According to LDA, RuPt2RhAl2 [P-4m2] has a near-Fermi-level density of states (DOS, window half-width ≈ 0.2 eV) of 1.104 states/eV per atom. According to HSE06, SnGe [P-3m1] (+1.6% biaxial strain in the (0001) plane, other dimensions held) has a near-Fermi-level density of states (DOS, window half-width ≈ 0.2 eV) of 0.117 states/eV per atom. At the PBEsol level, TaMoCN [R3m] (remark: without LO-TO splitting) shows a maximum zone-center phonon frequency (no LO-TO splitting) of 728 cm^-1. According to PBEsol, InAlN2 [P-4m2] (at p = 6 GPa) has a calculated VBM–CBM gap of 1.23 eV. In experiments on Al0.5In0.5N (alloy, wurtzite, P63mc), the optical gap is 2.56 eV (film, sputtered on sapphire, degenerate n-type 10^20-10^21 cm-3, Burstein-Moss shifted). According to AM05, PtAuAl2 [Fm-3m] (using the PtPdAl2 cell parameters) has a near-Fermi-level density of states (DOS, window half-width ≈ 0.2 eV) of 0.235 states/eV per atom and a mean Fermi speed of 11.62 10⁵ m/s. According to HSE06, Fe2SnGe [P4/mmm] has a min. optical phonon freq. at Γ (imag. as negative) of 78.72 cm^-1. According to r2SCAN, GaTaSe4 [P2/c] (using the InTaSe4 cell parameters) (remark: without LO-TO splitting) has a maximum zone-center phonon frequency (no LO-TO splitting) of 265 cm^-1. According to Stillinger-Weber (force field), Hg4Zn2S3Se3 [P3m1] ((0001) plane strained biaxially by -0.75%) has an atomic volume of 24.5 Å3/atom.